Ca6In2O [Fm-3m] by HISS => calculated band gap 0.00 eV
Cs2Rb2AgAuP2 [C2] by DD-PBE0 => calculated band gap 1.78 eV
Ni6NAsBi2 [Fm-3m] by HSE06 => calculated band gap 0.00 eV
C10H24Cu2N4O8 [P-1], P = 1 GPa by HISS (remark: not the ground state) => calculated band gap 4.36 eV